First-principles data

Ca5Ag4Mg5F24 (P21/c)
functional: r²SCAN+rVV10
shear modulus G: 40 GPa
E: 102 GPa

Mg3Rh2Pd2Pb (#123)
functional: r²SCAN
mass density: 8.98 g/cc
cohesive energy (E_coh): 3.87 eV atom⁻¹
DOS at the Fermi level: 0.335 per eV per atom

Hf26Ta2Mo4C19N13 (#123)
functional: r²SCAN
shear modulus G: 189 GPa
E: 457 GPa

chalcopyrite CuGaTe2(110)
functional: r²SCAN+rVV10
γ_surf: 0.5 J/m^2

LiSn2O3(OH)3 (#8)
functional: r²SCAN+rVV10
mass density: 4.75 g/cc
formation energy with respect to competing phases: 42 meV per atom
cohesive energy (E_coh): 4.36 eV atom⁻¹

Ni17Ga6O26 (#1)
functional: r²SCAN+U
mass density: 6.49 g/cc
formation energy with respect to competing phases: 49 meV per atom

W4CoNiB4 (#47)
functional: r²SCAN
mass density: 14.59 g/cc
formation energy with respect to competing phases: 1 meV per atom
cohesive energy (E_coh): 7.04 eV atom⁻¹
DOS at the Fermi level: 0.39 per eV per atom

NdAcON (P4/mmm)
functional: r²SCAN
mass density: 9.12 g/cc
DOS at the Fermi level: 0.267 per eV per atom